First-principles data

* TaSiC2 [P3m1], -1.5% biaxial strain in the (0001) plane, other dimensions held: DFT-PBEsol mean density of states in a window of roughly ±0.2 eV centred on EF 0.235 states/eV per atom, strain energy 9.651 meV/atom, average in-plane normal stress (+ tensile, − compressive) -7.893 GPa